DFT results

A 2D slab of monoclinic thiodithiazyl dichloride in P2₁ (3-layer) was studied in DFT-LDA (remark: doubtful), where its average electron effective mass equals 1.12 m0.
monoclinic ordered Mg₀.₅Zn₀.₅Se₀.₇₅Te₀.₂₅ in Cm was studied in HISS, where its average electron effective mass equals 0.18 m0.
A 2D slab of hexagonal SSeSn in P6₃mc (3-layer) was studied in rev-vdW-DF2, where its average electron effective mass equals 0.33 m0.
Within HSE06 hybrid DFT, BaSr2O3 in Immm (remark: doubtful) is found to have an average electron effective mass of 0.50 m0.
Within r2SCAN meta-GGA, Ba2SrLaRuZnO8 in Amm2 (remark: doubtful) is found to have an average electron effective mass of 1.96 m0.
A 2D slab of monoclinic HfPt₂S₃Se₃ in Cm (3-layer) was studied in rVV10, where its average electron effective mass equals 0.67 m0.
Within GGA-PBEsol, monoclinic ordered LaTa₀.₅Nb₀.₅O₄ in C2 (remark: doubtful) is found to have an average electron effective mass of 2.32 m0.
tolovkite (IrSSb) was studied in HSE06 hybrid DFT, where its average electron effective mass equals 0.97 m0.
orthorhombic As₂BeSi in Pmn2₁ was studied in r2SCAN meta-GGA, where its average electron effective mass equals 0.33 m0.
trigonal Br₃FrRb₂ in P3̄m1 was studied in SG4, where its average electron effective mass equals 0.37 m0.
MgCd2STe2 in Cm was studied in GGA-PBEsol, where its average electron effective mass equals 0.12 m0.
Within optB88-vdW, monoclinic Br₂ClLu in C2/m (remark: doubtful) is found to have an average electron effective mass of 0.96 m0.